{"formula": "tetragonal rutile tin(IV) oxide", "case": "complex of Sb at the Sn position and Al at the Sn position, charge +1, spin 1/2, about C1 symmetry, nucleus: Sn with 6 O at 2.06 to 2.11 Å, 3.67 Å from the atom with the most spin", "xc": "PBEsol on HSE06 geometries", "remark": "the isotropic part lacks core polarization", "¹¹⁹Sn isotropic hyperfine parameter [MHz]": 35.5, "axial component b of the tin-119 hyperfine tensor (A∥ = A_iso + 2b) [MHz]": -0.35}